Crystal  Symmetry  Theory  ΔH_mix relative to LiLaIn6 (P4/mmm) and LiLaGa6 (P4/mmm) [meV per atom]
LiLaIn3Ga3  P-4m2  PET-OMat-S (machine-learned potential)  22.6